Calculated properties

We ran optB88-vdW//rev-vdW-DF2 on the reaction Ru(cymene)(tmm)* → Ru(cyclo[C(CH(CH3)2)CHCHC(CH2)CHCH])(tmm)* + H* on Ru(0001) (cymene: p-cymene, tmm: trimethylenemethane) (remark: the same calculation in rev-vdW-DF2 missed its lab check) and found that its energy barrier for the surface reaction from the adsorbed initial state is 0.41 eV and its transition-state energy relative to the gas-phase reactant is -1.32 eV.
We ran rev-vdW-DF2 on the bond scission of adsorbed N2H4 that gives NH2NH* and H* on molybdenum (110) (remark: this method missed its lab check) and found that its energy barrier for the surface reaction from the adsorbed initial state is 0.58 eV and its transition-state energy relative to the gas-phase reactant is -1.15 eV.
When the reaction CN* → C* + N* on Ir(211) is calculated with rev-vdW-DF2 (remark: this method missed its lab check), the energy barrier for the surface reaction from the adsorbed initial state is 1.18 eV.
We ran rev-vdW-DF2 on CN_ads → C_ads + N_ads on Rh(111) (C precoverage = 4.0 nm⁻²) (cell cross-section 1.01 nm^2) (remark: this method missed its lab check on clean surfaces' barriers; the layer rearranges into a higher form than its reference, and a lower one may exist) and found that its energy barrier for the surface reaction from the adsorbed initial state is 1.80 eV.